Calculated properties

## Al$_{2}$As$_{4}$CaGa$_{2}$ (space group P-3m1, No. 164), temperature: 300
Boltzmann equation in PET-MAD, on a structure that the potential relaxed and DFT didn't results
mean lattice thermal conductivity at 300 K by the Boltzmann equation in a learned potential: 12.85 W/(m K)
lattice thermal conductivity in its best direction at 300 K by the Boltzmann equation in a learned potential: 15.30 W/(m K)
lattice thermal conductivity in its worst direction at 300 K by the Boltzmann equation in a learned potential: 7.96 W/(m K)
ratio of the best direction's lattice thermal conductivity to the worst's at 300 K by the Boltzmann equation in a learned potential: 1.92
mean lattice thermal conductivity with one isotope of each element at 300 K by the Boltzmann equation in a learned potential: 13.05 W/(m K)
mean width of the phonons, as a share of their frequency, at 300 K by the Boltzmann equation in a learned potential: 0.70 %

## HfOSe (space group P213), temperature: 300
Boltzmann equation in PET-MAD, on a structure that the potential relaxed and DFT didn't results
mean lattice thermal conductivity at 300 K by the Boltzmann equation in a learned potential: 7.13 W/(m K)
lattice thermal conductivity in its best direction at 300 K by the Boltzmann equation in a learned potential: 7.13 W/(m K)
lattice thermal conductivity in its worst direction at 300 K by the Boltzmann equation in a learned potential: 7.13 W/(m K)
ratio of the best direction's lattice thermal conductivity to the worst's at 300 K by the Boltzmann equation in a learned potential: 1.00
mean lattice thermal conductivity with one isotope of each element at 300 K by the Boltzmann equation in a learned potential: 7.29 W/(m K)
mean width of the phonons, as a share of their frequency, at 300 K by the Boltzmann equation in a learned potential: 0.69 %

## GaN$_{4}$TaZn$_{2}$ (space group I-42m, No. 121), temperature: 300
Boltzmann equation in PET-MAD, on a structure that the potential relaxed and DFT didn't results
mean lattice thermal conductivity at 300 K by the Boltzmann equation in a learned potential: 57.09 W/(m K)
lattice thermal conductivity in its best direction at 300 K by the Boltzmann equation in a learned potential: 60.22 W/(m K)
lattice thermal conductivity in its worst direction at 300 K by the Boltzmann equation in a learned potential: 50.85 W/(m K)
ratio of the best direction's lattice thermal conductivity to the worst's at 300 K by the Boltzmann equation in a learned potential: 1.18
mean lattice thermal conductivity with one isotope of each element at 300 K by the Boltzmann equation in a learned potential: 62.09 W/(m K)
mean width of the phonons, as a share of their frequency, at 300 K by the Boltzmann equation in a learned potential: 0.42 %

## CdHfO3 (space group Pnma), temperature: 300
Boltzmann equation in PET-MAD, on a structure that the potential relaxed and DFT didn't results
mean lattice thermal conductivity at 300 K by the Boltzmann equation in a learned potential: 4.19 W/(m K)
lattice thermal conductivity in its best direction at 300 K by the Boltzmann equation in a learned potential: 4.50 W/(m K)
lattice thermal conductivity in its worst direction at 300 K by the Boltzmann equation in a learned potential: 3.65 W/(m K)
ratio of the best direction's lattice thermal conductivity to the worst's at 300 K by the Boltzmann equation in a learned potential: 1.23
mean lattice thermal conductivity with one isotope of each element at 300 K by the Boltzmann equation in a learned potential: 4.21 W/(m K)
mean width of the phonons, as a share of their frequency, at 300 K by the Boltzmann equation in a learned potential: 2.78 %

## Ho$_{3}$O$_{7}$Ta (space group P2$_{1}$/c, No. 14), temperature: 300
Boltzmann equation in PET-OMat, on a structure that the potential relaxed and DFT didn't results
mean lattice thermal conductivity at 300 K by the Boltzmann equation in a learned potential: 1.90 W/(m K)
lattice thermal conductivity in its best direction at 300 K by the Boltzmann equation in a learned potential: 2.58 W/(m K)
lattice thermal conductivity in its worst direction at 300 K by the Boltzmann equation in a learned potential: 1.41 W/(m K)
ratio of the best direction's lattice thermal conductivity to the worst's at 300 K by the Boltzmann equation in a learned potential: 1.83
mean lattice thermal conductivity with one isotope of each element at 300 K by the Boltzmann equation in a learned potential: 1.90 W/(m K)
mean width of the phonons, as a share of their frequency, at 300 K by the Boltzmann equation in a learned potential: 2.87 %

## Fe$_{2}$SnTi (space group Fm-3m, No. 225), temperature: 300
Boltzmann equation in PET-MAD, on a structure that the potential relaxed and DFT didn't results
mean lattice thermal conductivity at 300 K by the Boltzmann equation in a learned potential: 25.01 W/(m K)
lattice thermal conductivity in its best direction at 300 K by the Boltzmann equation in a learned potential: 25.01 W/(m K)
lattice thermal conductivity in its worst direction at 300 K by the Boltzmann equation in a learned potential: 25.01 W/(m K)
ratio of the best direction's lattice thermal conductivity to the worst's at 300 K by the Boltzmann equation in a learned potential: 1.00
mean lattice thermal conductivity with one isotope of each element at 300 K by the Boltzmann equation in a learned potential: 28.02 W/(m K)
mean width of the phonons, as a share of their frequency, at 300 K by the Boltzmann equation in a learned potential: 0.30 %

## NaScS2 (space group R-3m), temperature: 300, grain: 20
Boltzmann equation in PET-MAD, on a structure that the potential relaxed and DFT didn't results
mean lattice thermal conductivity at 300 K by the Boltzmann equation in a learned potential: 6.97 W/(m K)
lattice thermal conductivity in its best direction at 300 K by the Boltzmann equation in a learned potential: 8.69 W/(m K)
lattice thermal conductivity in its worst direction at 300 K by the Boltzmann equation in a learned potential: 3.54 W/(m K)
ratio of the best direction's lattice thermal conductivity to the worst's at 300 K by the Boltzmann equation in a learned potential: 2.45
mean lattice thermal conductivity with one isotope of each element at 300 K by the Boltzmann equation in a learned potential: 7.01 W/(m K)
mean width of the phonons, as a share of their frequency, at 300 K by the Boltzmann equation in a learned potential: 1.26 %

## ScSe$_{2}$ (space group C2/m, No. 12), temperature: 300
Boltzmann equation in PET-MAD, on a structure that the potential relaxed and DFT didn't results
mean lattice thermal conductivity at 300 K by the Boltzmann equation in a learned potential: 4.97 W/(m K)
lattice thermal conductivity in its best direction at 300 K by the Boltzmann equation in a learned potential: 6.81 W/(m K)
lattice thermal conductivity in its worst direction at 300 K by the Boltzmann equation in a learned potential: 2.03 W/(m K)
ratio of the best direction's lattice thermal conductivity to the worst's at 300 K by the Boltzmann equation in a learned potential: 3.36
mean lattice thermal conductivity with one isotope of each element at 300 K by the Boltzmann equation in a learned potential: 5.06 W/(m K)
mean width of the phonons, as a share of their frequency, at 300 K by the Boltzmann equation in a learned potential: 1.80 %